RPBE ΔSCF on r²SCAN+rVV10 geometries run on adsorbate-free Ta (110) facet, C atom (in C14H17Ru; bonded to 2 C, and to 3 Ta of the surface) of reacted Ru(EtCp)2 (split into C14H17Ru (on Ta) and H (on Ta)), coverage 0.81 per nm² (remark: its lab check passed, but had no case like this; other products may be lower) finished: C 1s binding energy (referenced to the Fermi level, calibrated to one measured line) = 283.98 eV